At the PBEsol ΔSCF on HSE06 geometries level, an Al atom (bonded to 4 O at 1.71 to 1.86 Å; 4.5 Å from the defect's centre; 3.2 Å into the amorphous Al2O3 from the interface) at a Si dangling bond (backed by two Si and one O) (charge 0; spin moment 1 μB; 0.6 Å into the Si from the interface) in a stack of Al2O3-covered Si(001) (remark: atoms' shifts narrowly missed their lab check; one small model of the interface; the frozen core made Al's shifts 12% off in test molecules) shows an initial-state contribution to the Al 2p core-level shift relative to the mean line position inside defect-free amorphous Al2O3 of -0.62 eV and a final-state shift ΔEFS(Al 2p) vs. the mean line inside a-Al2O3 without the defect of -0.13 eV.